Calculated properties

## LaIr2GeSi(100) surface [I4mm], 16.5 Å thick
DFT-HSE06 results
remark: doubtful: it includes the strain energy of another functional's geometry
specific surface energy: 1.8 J m⁻²

## Mg2Co3Ga [P63/mmc], (10-10) surface, 4.2 Å film
DFT-PBEsol results
specific surface energy: 1.8 J m⁻²

## LiScSi2O6 [C2/c], (001) surface, 7.5 Å film
DFT-PBEsol results
specific surface energy: 1.4 J m⁻²

## AgCrTe2(11-20) surface [R-3m], 5.9 Å thick
DFT-r2SCAN results
specific surface energy: 0.5 J m⁻²

## CoNiSn4(11-20) surface [R-3m], 4.3 Å thick
DFT-PBEsol results
specific surface energy: 1.0 J m⁻²

## VNi2Al [Fm-3m], (110) surface, 10.1 Å film
DFT (LDA) results
remark: doubtful: it includes the strain energy of another functional's geometry
specific surface energy: 2.3 J m⁻²

## NpCl3 (neptunium trichloride) [P6_3/m], (0001) surface plane, 6.3 Å thick
DFT-PBEsol results
specific surface energy: 0.4 J m⁻²

## Y5Pd4Ga(110) surface [P4/mmm], 7.4 Å thick
DFT-r2SCAN results
specific surface energy: 1.2 J m⁻²

## KAgSe(100) surface [P4/nmm], 17.8 Å thick
PBEsol+D3(BJ) results
remark: doubtful: it includes the strain energy of another functional's geometry
specific surface energy: 0.7 J m⁻²

## Bi3AsTe3(010) surface [P2_1/m], 8.6 Å thick
DFT (LDA) results
remark: doubtful: it includes the strain energy of another functional's geometry
specific surface energy: 0.4 J m⁻²

## SiC (silicon carbide) [Amm2], (010) surface plane, 12.6 Å thick
HISS results
remark: doubtful: it includes the strain energy of another functional's geometry
specific surface energy: 2.9 J m⁻²
lab value: SiC (phase not stated): mean surface energy 2.8 J/m² (ceramic)

## Mg2ZrRh(110) surface [P4mm], 9.2 Å thick
PET-MAD-S 1.6 (machine-learned potential) results
specific surface energy: 1.3 J m⁻²

## Y6AsN2S2 [C2/m], (110) surface, 15.9 Å film
DFT-r2SCAN results
specific surface energy: 1.1 J m⁻²

## CaLa2ThN4 [I4/mmm], (100) surface, 12.8 Å film
DFT-PBEsol results
specific surface energy: 0.7 J m⁻²

## Pb3SeTe2(100) surface [Pmmn], 6.7 Å thick
DFT-r2SCAN results
specific surface energy: 0.5 J m⁻²

## Mg8Bi(101) surface [I4/mmm], 12.1 Å thick
DFT-PBEsol results
specific surface energy: 0.7 J m⁻²

## K3F2Br(010) surface [Immm], 13.1 Å thick
rev-vdW-DF2 results
remark: doubtful: it includes the strain energy of another functional's geometry
specific surface energy: 0.3 J m⁻²

## NbW2Mo [F-43m], (110) surface, 9.0 Å film
DFT-HSE06 results
remark: doubtful: it includes the strain energy of another functional's geometry
specific surface energy: 3.3 J m⁻²

## KBiS2 (potassium bismuth sulfide) [P-3m1], (10-10) surface plane, 10.5 Å thick
MS1 results
remark: doubtful: it includes the strain energy of another functional's geometry
specific surface energy: 0.3 J m⁻²

## FeRh2Co(100) surface [I-4m2], 3.6 Å thick
DFT-HSE06 results
remark: doubtful: it includes the strain energy of another functional's geometry
specific surface energy: 2.0 J m⁻²

## ecandrewsite (zinc metatitanate), (10-11) surface plane, 8.4 Å thick
rigid-ion Morse (force field) results
specific surface energy: 1.7 J m⁻²

## Rb2AgCl7(010) surface [C2/m], 6.9 Å thick
PET-OMAD-S (machine-learned potential) results
specific surface energy: 0.1 J m⁻²

## TaVGe [P4/nmm], (100) surface, 8.9 Å film
PET-OMat-S (machine-learned potential) results
specific surface energy: 2.4 J m⁻²

## TaCo4Al5(110) surface [P4/mmm], 4.0 Å thick
vdW-DF-cx results
remark: doubtful: it includes the strain energy of another functional's geometry
specific surface energy: 2.5 J m⁻²

## CoAsS (cobalt sulfarsenide) [Pmn2_1], (010) surface plane, 18.1 Å thick
mBEEF results
remark: doubtful: it includes the strain energy of another functional's geometry
specific surface energy: 1.8 J m⁻²

## V3Rh2 [I4/mmm], (110) surface, 8.3 Å film
HISS results
remark: doubtful: it includes the strain energy of another functional's geometry
specific surface energy: 2.7 J m⁻²

## Mg2Cu(010) surface [Fddd], 6.7 Å thick
DFT-r2SCAN results
specific surface energy: 1.1 J m⁻²

## Ru2PtNiAl4 [R-3m], (11-20) surface, 10.5 Å film
MS-B86bl results
remark: doubtful: it includes the strain energy of another functional's geometry
specific surface energy: 2.0 J m⁻²

## Ga2STe2(100) surface [Imm2], 8.2 Å thick
DFT-r2SCAN results
specific surface energy: 0.3 J m⁻²

## MgNi2H3(110) surface [Cmce], 8.0 Å thick
r²SCAN+rVV10 results
remark: doubtful: it includes the strain energy of another functional's geometry
specific surface energy: 1.3 J m⁻²

## WPd4(10-11) surface [R-3m], 9.5 Å thick
HSE12s results
remark: doubtful: it includes the strain energy of another functional's geometry
specific surface energy: 1.8 J m⁻²

## Cs5HF4(110) surface [I4/m], 20.1 Å thick
DFT-r2SCAN results
specific surface energy: 0.2 J m⁻²